Crystal; Case; Method; Remark; log10 of the upper limit to the high-pressure-limit rate constant (s⁻¹) at 200 °C; log10 of the upper limit to the high-pressure-limit rate constant (s⁻¹) at 300 °C; log10 of the upper limit to the high-pressure-limit rate constant (s⁻¹) at 400 °C
gas-phase reaction Zr(NEt2)4 → Zr(NEt2)3 + NEt2; -; a collision-limit estimate on ωB97M(2)//PBE0-D3(BJ); not checked against measurements; -20.4; -13.2; -8.2
gas-phase reaction Rh(MeCp)(cod) → Rh(MeCp) + cod; cod: 1,5-cyclooctadiene; a collision-limit estimate on ωB97M(2)//PBE0-D3(BJ); not checked against measurements; -23.2; -15.4; -10.0
the gas-phase reaction Ti(NHtBu)4 → Ti(NHtBu)3 + NHtBu; -; a collision-limit estimate on r²SCAN-D4//PBE0-D3(BJ); not checked against measurements; -15.8; -9.4; -4.9
the gas-phase reaction SiBr2 → SiBr + Br; -; a collision-limit estimate on r²SCAN-D4//PBE0-D3(BJ); not checked against measurements; -24.0; -17.0; -12.1
gas-phase reaction Co(tfac)3 → Co(tfac)2 + tfac; tfac: trifluoroacetylacetonato; a collision-limit estimate on ωB97M(2)//PBE0-D3(BJ); "not checked against measurements; the functionals disagree widely"; -6.0; -0.9; 2.7
gas-phase reaction MnCl2 → MnCl + Cl; -; a collision-limit estimate on r²SCAN-D4//PBE0-D3(BJ); not checked against measurements; -31.9; -23.4; -17.4
gas-phase reaction Ti(NMe2)(OH)3 → Ti(OH)3 + NMe2; -; a collision-limit estimate on CCSD(T)//PBE0-D3(BJ); not checked against measurements; -14.6; -8.8; -4.7
the gas-phase reaction Cr(acac)3 → Cr(acac)2 + acac; acac: acetylacetonato; a collision-limit estimate on PBE0-D3(BJ); not checked against measurements; -12.2; -6.3; -2.1
gas-phase reaction NbCl5(py) → NbCl5 + pyridine; py: pyridine; a collision-limit estimate on PBE0-D3(BJ); not checked against measurements; 7.0; 9.0; 10.4
the gas-phase reaction Zn(NMe2) → Zn + NMe2; -; a collision-limit estimate on ωB97M-V//PBE0-D3(BJ); not checked against measurements; 11.7; 12.4; 12.8
gas-phase reaction MnI(CO)5 → MnI(CO)4 + CO; -; a collision-limit estimate on ωB97M-V//PBE0-D3(BJ); not checked against measurements; 5.5; 7.8; 9.4
gas-phase reaction NHF2 → NF2 + H; -; a collision-limit estimate on CCSD(T)//PBE0-D3(BJ); not checked against measurements; -17.7; -11.7; -7.5